[r²SCAN+rVV10] ordered K₀.₅Na₁.₅LiSb in R3̄m: E_f = -0.60 eV/atom
[HSE06+D3] ordered Cs₄Ta₀.₅Nb₀.₅AsS₃ in P1: theoretical band-gap energy = 2.57 eV